crystal; symmetry; case; functional; result
AcN (actinium nitride); #186; (101̄0) face, 7.3-Å-thick slab; GGA-PBEsol; ionization potential 2.07 eV
SnGe; F-43m; -; GFN1-xTB (tight binding); "shear modulus (Hill average) 22.42 GPa; Young's modulus (Hill average) 60.33 GPa; elastic constant C11 86.25 GPa; elastic constant C12 54.39 GPa; elastic constant C44 28.19 GPa; Poisson's ratio (Hill average) 0.345"
Sc₂BC₂; -; slab model of the (110) surface, approximately 9 Å thick; GGA-PBEsol; density of states within about 0.2 eV of the Fermi level 0.315 states/eV per atom
Al3As2Sb; P3m1; -; DFT-LDA; theoretical band gap 0.53 eV
Hg₂ZnTe₃; #44; (010) face, 20.0-Å-thick slab; r2SCAN meta-GGA; "mean distance to the nearest neighbour 2.705 Å; distance between the film's outermost nuclei 18.31 Å; shortest distance between two atoms 2.620 Å"
ordered Ge₁.₅Si₁.₅N₄; #44; -; HSE06 hybrid DFT; "theoretical widest gap near the Fermi level 3.338 eV; theoretical gap between filled and empty levels 3.338 eV"
Y₂Sc₃N₅; #12; C_N (next to 3 Sc and 3 Y), 1 out of 15; SevenNet-l3i5+D3(BJ) (machine-learned potential); substitution energy 3.42 eV
ordered Ge₀.₂Si₀.₈; #12; V_Si (q = 0) (site 2 of 4), supercell size: 30 atoms; DFT-LDA; "net spin moment of the cell 0.003 μB; largest spin moment on one atom 0.001 μB"